Simulation summary

formula	case	theory	remark	result
the reaction Cu(dmap)2* → Cu(dmap)* + dmap* on Al-terminated θ-CuAl2(001) precovered with 16.4 H per nm²	1.83 nm² cell, dmap: 1-dimethylamino-2-propoxide	harmonic transition-state theory on RPBE//rev-vdW-DF2	the surface itself rearranges; a bond is so stretched that an adsorbate may be little more than its pieces; the layer rearranges into a higher form than its reference, and a lower one may exist; an adsorbed state may be short-lived; it may split as it lands; may include a further rebuilding of the surface; may be too fast, as any rise to the separated fragments isn't counted	log10(k1/s⁻¹), forward step, T = 200 °C 13.0; log10(k1/s⁻¹), forward step, T = 300 °C 13.1; log10(k1/s⁻¹), forward step, T = 400 °C 13.1
reaction Ni(CH2CHCH2)(Cp)* → Ni(CH2CHCH)(Cp)* + H* on Al/Ni-terminated NiAl(110) precovered with 4.3 C2H5 per nm²	A = 0.94 nm²	harmonic transition-state theory on optB88-vdW//rev-vdW-DF2	the same calculation in rev-vdW-DF2 missed its lab check on clean surfaces' barriers; the layer rearranges into a higher form than its reference, and a lower one may exist; may be too fast, as any rise to the separated fragments isn't counted	log10(k1/s⁻¹), forward step, T = 200 °C -2.2; log10(k1/s⁻¹), forward step, T = 300 °C 0.3; log10(k1/s⁻¹), forward step, T = 400 °C 2.1; log10(reaction probability per collision from the gas) at 300 °C, site blocking by the layer ignored -12.9
reaction Al(N(CH3)2)3I* → Al(N(CH3)2)2I* + N(CH3)2* on Al/Cu-terminated η2-CuAl(001) (axes b < c < a)	-	harmonic transition-state theory on optB88-vdW//rev-vdW-DF2	the same calculation in rev-vdW-DF2 missed its lab check on barriers; DFT didn't follow the whole path	log10(k1/s⁻¹), forward step, T = 200 °C 5.2; log10(k1/s⁻¹), forward step, T = 300 °C 6.6; log10(k1/s⁻¹), forward step, T = 400 °C 7.6; log10 of the reverse rate coefficient in s⁻¹ per surface site at 300 °C, for unit coverages of the reacting species 2.4
bond-breaking step N2O* → NO* + nitrogen adatom on iridium (111) with a preadsorbed CH2CHCH2 density of 2.9 nm⁻²	A = 1.03 nm²	harmonic transition-state theory on optB88-vdW//rev-vdW-DF2	the same calculation in rev-vdW-DF2 missed its lab check on clean surfaces' barriers; the barrier may be far too high, as the path may not begin at the reactant's lowest pose	log10(k1/s⁻¹), forward step, T = 200 °C 4.0; log10(k1/s⁻¹), forward step, T = 300 °C 5.5; log10(k1/s⁻¹), forward step, T = 400 °C 6.6; log10 of the reverse rate coefficient in s⁻¹ per surface site at 300 °C, for unit coverages of the reacting species -3.3; log10(reaction probability per collision from the gas) at 300 °C, site blocking by the layer ignored -2.5
Nb(CH3)3Cl2* → Nb(CH2)(CH3)2Cl2* + H* on Si-terminated NbSi2(10-12) with 9.8 H nm⁻² preadsorbed	A = 1.53 nm²	harmonic transition-state theory on optB88-vdW//rev-vdW-DF2	the same calculation in rev-vdW-DF2 missed its lab check on clean surfaces' barriers; the layer rearranges into a higher form than its reference, and a lower one may exist; the surface itself rearranges; may be too fast, as any rise to the separated fragments isn't counted	log10(k1/s⁻¹), forward step, T = 200 °C 8.1; log10(k1/s⁻¹), forward step, T = 300 °C 8.9; log10(k1/s⁻¹), forward step, T = 400 °C 9.6
elementary step Al(CH3)2(Cp)* -> Al(CH3)2* + (Cp)* on the Al/Ru-terminated RuAl(110) slab	-	harmonic transition-state theory on r2SCAN+rVV10//rev-vdW-DF2	the same calculation in rev-vdW-DF2 missed its lab check on barriers; an adsorbate's ring lies on the surface, and has nearly left its metal; the slab's lower magnetic state isn't used; further bonds break past the saddle	log10(k1/s⁻¹), forward step, T = 200 °C 9.8; log10(k1/s⁻¹), forward step, T = 300 °C 10.6; log10(k1/s⁻¹), forward step, T = 400 °C 11.1
Mo(NH3)(PF3)5* decomposition to Mo(NH2)(PF3)5* + H* over Mo/N-terminated β-Mo2N(001)	-	harmonic transition-state theory on rev-vdW-DF2	this method missed its lab check on barriers	log10(k1/s⁻¹), forward step, T = 200 °C 7.6; log10(k1/s⁻¹), forward step, T = 300 °C 8.5; log10(k1/s⁻¹), forward step, T = 400 °C 9.1; log10 of the reverse rate coefficient in s⁻¹ per surface site at 300 °C, for unit coverages of the reacting species -0.5
dissociation of adsorbed HCOOH to adsorbed HCO and OH on the Mo(110) surface with CO preadsorbed at a coverage of 7.1 nm⁻²	A = 1.12 nm²	harmonic transition-state theory on r2SCAN+rVV10//rev-vdW-DF2	the same calculation in rev-vdW-DF2 missed its lab check on clean surfaces' barriers	log10(k1/s⁻¹), forward step, T = 200 °C 7.7; log10(k1/s⁻¹), forward step, T = 300 °C 8.7; log10(k1/s⁻¹), forward step, T = 400 °C 9.5
dissociation of adsorbed CH3O into adsorbed HCHO and H on the Si/Ti-terminated Ti5Si3(0001) surface	-	harmonic transition-state theory on optB88-vdW//rev-vdW-DF2	the same calculation in rev-vdW-DF2 missed its lab check on barriers; the program warned about an electronic state	log10(k1/s⁻¹), forward step, T = 200 °C 3.2; log10(k1/s⁻¹), forward step, T = 300 °C 4.7; log10(k1/s⁻¹), forward step, T = 400 °C 5.8; log10 of the reverse rate coefficient in s⁻¹ per surface site at 300 °C, for unit coverages of the reacting species -1.3
reaction Ru(PhEt)(chd)* → Ru(cyclo[C(CH2CH2)CHCHCHCHCH])(chd)* + H* on Ru(10-15) precovered with 5.9 CO per nm²	1.69 nm² cell, PhEt: ethylbenzene, chd: 1,3-cyclohexadiene	harmonic transition-state theory on rev-vdW-DF2	this method missed its lab check on clean surfaces' barriers; a bond is so stretched that an adsorbate may be little more than its pieces; an adsorbate's ring lies on the surface, and has nearly left its metal; may be too fast, as any rise to the separated fragments isn't counted	log10(k1/s⁻¹), forward step, T = 200 °C 5.3; log10(k1/s⁻¹), forward step, T = 300 °C 6.6; log10(k1/s⁻¹), forward step, T = 400 °C 7.5
reaction Zr(CH3O)(MeCp)2* → Zr(CH3O)(MeCp)* + (MeCp)* on Si-terminated ZrSi2(021) (axes c < a < b)	-	harmonic transition-state theory on r2SCAN+rVV10//rev-vdW-DF2	the same calculation in rev-vdW-DF2 missed its lab check on barriers; a much lower path may exist	log10(k1/s⁻¹), forward step, T = 200 °C 1.1; log10(k1/s⁻¹), forward step, T = 300 °C 3.2; log10(k1/s⁻¹), forward step, T = 400 °C 4.7; log10 of the reverse rate coefficient in s⁻¹ per surface site at 300 °C, for unit coverages of the reacting species -3.1
MoCl4(a) → MoCl3(a) + Cl(a) on Si-terminated Mo3Si(110) predosed to a coverage of 14.8 H atoms/nm²	A = 1.35 nm²	harmonic transition-state theory on optB88-vdW//rev-vdW-DF2	the same calculation in rev-vdW-DF2 missed its lab check on clean surfaces' barriers; an adsorbed state may be short-lived; the saddle has no imaginary mode on a rigid slab; the layer rearranges into a higher form than its reference, and a lower one may exist; may be too fast, as any rise to the separated fragments isn't counted	log10(k1/s⁻¹), forward step, T = 200 °C 6.6; log10(k1/s⁻¹), forward step, T = 300 °C 7.6; log10(k1/s⁻¹), forward step, T = 400 °C 8.4
the reaction Rh(CH2CHCH2)(CO)2* → Rh(CH2CHCH2)(CO)* + CO* on Al/Rh-terminated RhAl(110) precovered with 2.0 CH2CHCH2 per nm²	1.01 nm² cell	harmonic transition-state theory on optB88-vdW//rev-vdW-DF2	the same calculation in rev-vdW-DF2 missed its lab check on clean surfaces' barriers; may be too fast, as any rise to the separated fragments isn't counted	log10(k1/s⁻¹), forward step, T = 200 °C 10.4; log10(k1/s⁻¹), forward step, T = 300 °C 11.0; log10(k1/s⁻¹), forward step, T = 400 °C 11.3; log10(reaction probability per collision from the gas) at 300 °C, site blocking by the layer ignored 0.0
reaction Ni(CH2CHCH2)(Cp)* → Ni(CH2CHCH2)* + (Cp)* on Ni/Si-terminated NiSi(111) precovered with 1.7 CH2CHCH2 per nm²	A = 1.16 nm²	harmonic transition-state theory on rev-vdW-DF2	this method missed its lab check on clean surfaces' barriers; no saddle, and the path may rise further; may be too fast, as any rise to the separated fragments isn't counted	log10(k1/s⁻¹), forward step, T = 200 °C 8.6; log10(k1/s⁻¹), forward step, T = 300 °C 9.2; log10(k1/s⁻¹), forward step, T = 400 °C 9.5; log10(reaction probability per collision from the gas) at 300 °C, site blocking by the layer ignored 0.0
RhCl(CO)2(ads) → Rh(CO)2(ads) + Cl(ads) on Rh(211) at a B precoverage of 10.3 nm⁻²	A = 1.07 nm²	harmonic transition-state theory on r2SCAN+rVV10//rev-vdW-DF2	the same calculation in rev-vdW-DF2 missed its lab check on clean surfaces' barriers; it may split as it lands; the slab's lower magnetic state isn't used; may be too fast, as any rise to the separated fragments isn't counted	log10(k1/s⁻¹), forward step, T = 200 °C 9.8; log10(k1/s⁻¹), forward step, T = 300 °C 10.3; log10(k1/s⁻¹), forward step, T = 400 °C 10.6
the reaction HCl* → Cl* + H* on Si-terminated CoSi2(111) precovered with 5.4 N per nm²	1.12 nm² cell	harmonic transition-state theory on r2SCAN+rVV10//rev-vdW-DF2	the same calculation in rev-vdW-DF2 missed its lab check on clean surfaces' barriers; the surface itself rearranges; the layer rearranges into a lower form than its reference; an adsorbed state may be short-lived; only a state on top of the layer, and a chemisorbed one may have been missed; counts from the reactant's rearranged layer; may include a further rebuilding of the surface; the layer is metastable	log10(k1/s⁻¹), forward step, T = 200 °C 11.2; log10(k1/s⁻¹), forward step, T = 300 °C 11.3; log10(k1/s⁻¹), forward step, T = 400 °C 11.4
reaction Hf(N(CH3)2)3(Cp)* + H* → Hf(N(CH3)2)2(Cp)* + HN(CH3)2* on Si-terminated HfSi(210) (axes b < c < a)	-	harmonic transition-state theory on optB88-vdW//rev-vdW-DF2	the same calculation in rev-vdW-DF2 missed its lab check on barriers; only an estimate, as no saddle converged	log10 of the forward rate constant in s⁻¹ at 200 °C, per site at unit coverages -6.3; log10 of the forward rate constant in s⁻¹ at 300 °C, per site at unit coverages -3.1; log10 of the forward rate constant in s⁻¹ at 400 °C, per site at unit coverages -0.9; log10 of the reverse rate coefficient in s⁻¹ per surface site at 300 °C, for unit coverages of the reacting species -16.6
surface reaction SiH3N(CH3)2(a) → N(CH3)2(a) + SiH3(a) on Si-terminated TaSi2(10-12) with Ta preadsorbed at 17.7 atoms nm⁻²	A = 1.53 nm²	harmonic transition-state theory on r2SCAN+rVV10//rev-vdW-DF2	the same calculation in rev-vdW-DF2 missed its lab check on clean surfaces' barriers; an adsorbed state may be short-lived; it may split as it lands; the layer has a lower arrangement that the search missed; may be too fast, as any rise to the separated fragments isn't counted; further bonds break past the saddle	log10(k1/s⁻¹), forward step, T = 200 °C 11.9; log10(k1/s⁻¹), forward step, T = 300 °C 12.1; log10(k1/s⁻¹), forward step, T = 400 °C 12.3
reaction Ti(N(CH3)2)2Cl2* → Ti(N(CH3)2)2Cl* + Cl* on Al-terminated γ-TiAl(110) precovered with 5.8 C2H5 per nm²	A = 1.37 nm²	harmonic transition-state theory on rev-vdW-DF2	this method missed its lab check on clean surfaces' barriers; the surface itself rearranges; the barrier may be too high, as the path starts above the reactants' lowest state; the program warned about an electronic state; the layer rearranges into a higher form than its reference, and a lower one may exist; may include a further rebuilding of the surface; may be too fast, as any rise to the separated fragments isn't counted	log10(k1/s⁻¹), forward step, T = 200 °C -1.9; log10(k1/s⁻¹), forward step, T = 300 °C 0.4; log10(k1/s⁻¹), forward step, T = 400 °C 2.0
reaction NiCp2* → Ni(Cp)* + (Cp)* on Ni(111)	-	harmonic transition-state theory on rev-vdW-DF2	this method missed its lab check on barriers; the path may rise further; only an estimate, as no saddle converged	log10(k1/s⁻¹), forward step, T = 200 °C 7.1; log10(k1/s⁻¹), forward step, T = 300 °C 7.9; log10(k1/s⁻¹), forward step, T = 400 °C 8.4; log10 of the reverse rate coefficient in s⁻¹ per surface site at 300 °C, for unit coverages of the reacting species -7.4; base-10 logarithm of the reactive sticking coefficient at 300 °C 0.0